Simulation summary

galena (PbS) [Fm-3m], N on S's site
functional: HSE06
shortest N–Pb bond length, q = -1: 2.28 Å
displacement of N from the lattice site in charge state -1: 0.54 Å